Simulation summary

At the DFT (PBEsol) level, TaRu8 (I4/mmm) (+0.5% uniaxial strain along [001]) shows a calculated bandgap of 0.00 eV. According to rVV10, C5H4P2O3Se2 (P-1) (remark: doubtful: the cell isn't fully relaxed) has a calculated bandgap of 1.36 eV. According to hybrid DFT (HSE06), monoclinic C4H7BrINTe2 (Cc, no. 9) has a calculated bandgap of 2.74 eV. At the DFT (LDA) level, orthorhombic Li2O3Sn (Cmc21, no. 36) shows a calculated bandgap of 2.21 eV. At the WC level, WMo2Ni2 (I4mm) (-0.8% uniaxial strain along [001]) shows a calculated bandgap of 0.00 eV. According to GFN1-xTB (tight binding), trigonal S8TaWZr2 (P3m1, no. 156) (remark: doubtful: it relaxed to a cell whose proportions differ from the given one's by over 8%) has a calculated bandgap of 0.00 eV. At the hybrid DFT (HSE06) level, rhombohedral MgPb3S3Se (R3m, no. 160) shows a calculated bandgap of 0.72 eV. According to optB88-vdW, Ba2CuP2 (Cmc21) (+4.5% shear strain between [100] and [001]) has a calculated bandgap of 0.00 eV.